DFT results

Compound; Case; Method; Remark; Zn 1s XPS binding energy shift (initial-state approximation) referenced to the mean of all Zn sites in the defect-free film [eV]; Initial-state Zn 1s core-level binding energy shift relative to the same atom in the defect-free structure [eV]
amorphous In-Zn oxide (In:Zn = 1:2); "Zn atom (bonded to 4 O; 3.94 Å from the defect) at an O vacancy (charge 0; the missing O was bonded to 1 In and 3 Zn; nearest metals Zn at 1.5 Å, Zn at 1.7 Å, Zn at 1.8 Å, In at 2.8 Å and In at 2.9 Å)"; DFT (r2SCAN); "not checked against measurements; a learned potential made the glass; with the core hole its sign may differ"; 0.49; 0.04
indium zinc oxide (amorphous, 1 In per 5 Zn); "Zn atom (bonded to 5 O; to 4 O without the defect; 3.83 Å from the defect) at an O vacancy (charge +2; the missing O was bonded to 2 In and 2 Zn; nearest metals Zn at 2.3 Å, Zn at 2.4 Å, In at 2.4 Å, In at 2.7 Å and Zn at 2.9 Å)"; DFT (r2SCAN); "not checked against measurements; a learned potential made the glass; without the cell's charged background, about 0.2 eV higher per unit of positive charge; with the core hole its sign may differ"; -0.11; -0.21
indium zinc oxide (amorphous, 1 In per 3 Zn); "Zn atom (bonded to 4 O; to 5 O without the defect; 3.93 Å from the defect) at an O vacancy with one H 4.1 Å away (charge -1; as H on metal; the missing O was bonded to 1 In and 3 Zn; the metals nearest to the vacant site are In at 1.4 Å, Zn at 1.8 Å, Zn at 2.1 Å, Zn at 2.7 Å and Zn at 3.3 Å)"; DFT (r2SCAN); "not checked against measurements; a learned potential made the glass; it may ionize in a larger cell; metals trap two of the electrons, and in HSE06 such forms are almost never as stable as charge +1; without the cell's charged background, about 0.2 eV higher per unit of positive charge; with the core hole its sign may differ"; 0.11; -0.22
amorphous Ga-Zn oxide (Ga:Zn = 1:5); "Zn atom (bonded to 5 O; 2.27 Å from the defect) at interstitial H (charge -1; as a hydroxyl; nearest metals Zn at 2.3 Å, Zn at 2.3 Å, Zn at 2.4 Å, Zn at 2.4 Å and Zn at 2.5 Å)"; DFT (r2SCAN); "not checked against measurements; a learned potential made the glass; it may ionize in a larger cell; metals trap two of the electrons, and in HSE06 such forms are almost never as stable as charge +1; includes a lasting rearrangement of the glass; without the cell's charged background, about 0.2 eV higher per unit of positive charge; with the core hole its sign may differ"; -0.44; -0.25
amorphous InGaZnO4 (cooled at 3 K/ps); "Zn atom (bonded to 4 O; 3.70 Å from the defect) at an O vacancy holding two H (charge +2; as one H on metal and a hydroxyl; the missing O was bonded to 2 In and 2 Zn; nearest metals In at 2.1 Å, In at 2.1 Å, Zn at 2.2 Å, Zn at 2.5 Å and Ga at 3.4 Å)"; DFT (r2SCAN); "not checked against measurements; a learned potential made the glass; without the cell's charged background, about 0.2 eV higher per unit of positive charge; with the core hole its sign may differ"; 0.40; 0.14
In-Ga-Zn oxide (amorphous, 2:1:3 metal atomic ratio); "Zn atom (bonded to 4 O; 2.48 Å from the defect) at interstitial H (charge +1; as a hydroxyl; nearest metals Zn at 2.3 Å, Zn at 2.5 Å, Zn at 2.5 Å, Zn at 2.6 Å and Ga at 2.8 Å)"; DFT (r2SCAN); "not checked against measurements; a learned potential made the glass; without the cell's charged background, about 0.2 eV higher per unit of positive charge; with the core hole its sign may differ"; -0.11; 0.25
gallium zinc oxide (amorphous, 2 Ga per 1 Zn); "Zn atom (bonded to 4 O; 1.88 Å from the defect) at an O vacancy (charge +2; the missing O was bonded to 2 Ga and 1 Zn; nearest metals Zn at 1.9 Å, Ga at 2.5 Å, Ga at 2.8 Å, Ga at 2.8 Å and Ga at 3.2 Å)"; DFT (r2SCAN); "not checked against measurements; a learned potential made the glass; without the cell's charged background, about 0.2 eV higher per unit of positive charge; with the core hole its sign may differ"; 0.65; 0.35
gallium zinc oxide (amorphous, 5 Ga per 1 Zn); "Zn atom (bonded to 4 O; 3.41 Å from the defect) at interstitial H (charge -1; as H on metal; nearest metals Ga at 1.6 Å, Ga at 1.7 Å, Ga at 2.8 Å, Ga at 3.0 Å and Ga at 3.1 Å)"; DFT (r2SCAN); "not checked against measurements; a learned potential made the glass; usually not the lowest form at this charge; without the cell's charged background, about 0.2 eV higher per unit of positive charge; with the core hole its sign may differ"; 0.22; -0.28